Calculated properties

At the ωB97M-V//r2SCAN+rVV10 with a CCSD(T) cluster correction level, the reaction N-H* + SiH2Cl2 → N-SiH2Cl* + HCl (first ligand exchange) on Si(100)-(2×1) with each dimer carrying NH₂ on one atom and H on the other, NH₂ always on the same side of the row (in-plane supercell area 1.18 nm²) (remark: r2SCAN+rVV10 missed its lab check on barriers; a barrierless path may exist; a lower path may exist; the saddle covers only part of the step) shows an activation barrier (from an intermediate) of 0.24 eV, a transition-state energy (relative to the separated reactants) of -0.17 eV and an overall barrier (largest rise from any state to a later one, desorption included) of 0.43 eV.
At the optB88-vdW//r2SCAN+rVV10 level, the reaction O-H* + SiPh(OMe)3 → O-SiPh(OMe)2* + MeOH (SiPh(OMe)3 = trimethoxy(phenyl)silane) on a-SiO₂ (4.1 OH/nm²) (in-plane cell area 1.45 nm²) (remark: r2SCAN+rVV10 missed its lab check on barriers; one patch of a glass that a learned potential made; the slab has a lower form) shows an activation barrier (from the adsorbed state) of 1.36 eV and a transition-state energy (relative to the separated reactants) of -0.40 eV.
According to r2SCAN+rVV10, the reaction AsH3(g) → AsH2* + H* (dissociative adsorption; AsH2 goes to the Si atom and H to the Ge atom) at two bonded surface atoms (bare Si and bare Ge) on otherwise H-covered Si(110) (1.25 nm² cell) (remark: this method missed its lab check on barriers) has an activation barrier (from the adsorbed state) of 0.55 eV, a transition-state energy (relative to the separated reactants) of -0.26 eV and a reverse barrier of 1.88 eV.